BeCdSn2As4 in I-42m, neutral Be vacancy, 32-atom cell by DFT (r2SCAN) -> computed electronic gap between occupied and empty levels 0.000 eV
In5Al2Sb7 in Imm2, neutral Sb vacancy (site 2 of 4), 28-atom cell by DFT (PBEsol) -> computed electronic gap between occupied and empty levels 0.000 eV